Simulation summary

Task: estimate the PET-OMat-S (machine-learned potential) result for Ta2AsP (Imm2, no. 44) (-2% biaxial strain parallel to (001)).
Answer: strain energy per atom 14.98 meV/atom and avg. in-plane stress (+ = tension) -7.254 GPa